Simulation summary

HSE06 hybrid DFT run on PbAtF (#129) finished: calculated energy gap = 2.2 eV
HSE06 hybrid DFT run on KLi2YCl6 (#146) finished: calculated energy gap = 6.6 eV
HSE06 hybrid DFT run on MnPtO4 (#14) finished: calculated energy gap = 1.5 eV
r2SCAN+rVV10 run on RbSbCl2F2 (#13) finished: calculated energy gap = 3.9 eV